Calculated properties

Al2AsSb [Pmm2] by PBEsol => polycrystalline longitudinal elastic wave velocity v_l 5.133 km/s, polycrystalline transverse sound velocity 2.885 km/s, Debye temperature Θ_D from the average sound velocity 323.3 K
LaPtSi [I4_1md] by HSEsol => min. optical phonon freq. at Γ (imag. as negative) 64.27 cm-1